hybrid DFT (HSE06) run on Hg₃CoTi₄ [P4/mmm, no. 123] finished: formation energy = -0.23 eV/atom